First-principles data

The reaction Ru(acac)3 → C15H20O6Ru* + H* (by C-H scission; Ru(acac)3 = tris(acetylacetonato)ruthenium) on model Ru native oxide: disordered RuO₂ overlayer on Ru(0001), 3.8 OH per nm² (1.57 nm² supercell) was studied in rev-vdW-DF2//r²SCAN+rVV10 (remark: not checked against measurements; a product has no bond to the surface, and might desorb; its electronic state is in doubt; one patch of a glass that a learned potential made), where its ΔE, separated reactants → adsorbed products, annealed surface equals -0.78 eV.
The reaction Mo(PhEt)* + H2 → Mo(H2)* + PhEt (with the co-reactant's H-H bond parted) on hydroxylated monoclinic ZrO2(-111), with 4.5 bridging OH per nm², carrying the product of Mo(PhEt)2 → Mo(PhEt)* + PhEt (1.33 nm² supercell) was studied in rev-vdW-DF2//r²SCAN+rVV10 (remark: not checked against measurements; the precursor's own reaction is doubtful), where its ΔE_rxn (separated reactants → separated products) equals 1.89 eV and its ΔE, separated reactants → separated products, annealed surface equals 1.78 eV.
Within r²SCAN+rVV10, the reaction N-H* + HfCp(NMe2)3 → N-Hf(C5H5)(NMe2)2* + HNMe2 (HfCp(NMe2)3 = (cyclopentadienyl)tris(dimethylamido)hafnium) on a-Si₃N₄ with 4.3 NH₂/nm² and 4.3 NH/nm² (1.16 nm² supercell) (remark: not checked against measurements; its edge-sharing tetrahedra may be unusually reactive; one patch of a glass that a learned potential made; the slab has a lower form) is found to have a reaction energy before product desorption, relative to the separated reactants of -0.99 eV, a ΔE_rxn (separated reactants → separated products) of -0.83 eV and a reaction energy for desorption of the gaseous product of 0.16 eV.
Within HSE06-D3(BJ)//r²SCAN+rVV10, the reaction O-H* + Ru(tmm)(CO)3 → O-Ru(CO)3(tmm·H)* (Ru(tmm)(CO)3 = tricarbonyl(trimethylenemethane)ruthenium) on OH-covered m-HfO₂(1̄11) (terminal hydroxyls: 2.3 nm⁻², bridging hydroxyls: 2.3 nm⁻²) (1.31 nm² supercell) (remark: not checked against measurements; includes a surface proton's move; the reference surface relaxed to a lower form; the surface rearranged as it relaxed) is found to have a reaction energy before product desorption, relative to the separated reactants of -0.61 eV.
Within r²SCAN+rVV10, the reaction Mo(CO)6 → MoC4O4* + CO* + CO* on bare W-terminated (0001) surface of WC (0.88 nm² supercell) (remark: not checked against measurements; other bonds change too) is found to have a ΔE, separated reactants → adsorbed products, annealed surface of -5.55 eV.
Within rev-vdW-DF2//r²SCAN+rVV10, the reaction Hf(NMe2)4 → C8H23HfN4* + H* (by C-H scission; Hf(NMe2)4 = tetrakis(dimethylamido)hafnium) at a full inhibitor layer of diethyl disulfide (bound by Et2S2 → 2 C2H5S*; 2.7 per nm²), less one molecule per cell, on pristine W(110) (1.48 nm² supercell) (remark: not checked against measurements) is found to have a reaction energy before product desorption, relative to the separated reactants of -1.14 eV.
Within rev-vdW-DF2//r²SCAN+rVV10, the reaction O-H* + Mo(PhEt)2 → O-Mo(PhEt)(PhEt·H)* (Mo(PhEt)2 = bis(ethylbenzene)molybdenum) on dried a-SiO₂ with strained, exposed Si sites and 1.4 free OH/nm² (1.45 nm² supercell) (remark: not checked against measurements; one patch of a glass that a learned potential made; the slab has a lower form) is found to have a reaction energy before product desorption, relative to the separated reactants of -0.44 eV.
The reaction CoCp(CO)2 → Co(C5H5)(CO)* + CO* (CoCp(CO)2 = dicarbonyl(cyclopentadienyl)cobalt) on bare Mo(110) (1.12 nm² cell) was studied in RPBE//r²SCAN+rVV10 (remark: not checked against measurements), where its ΔE, separated reactants → adsorbed products, annealed surface equals -2.58 eV.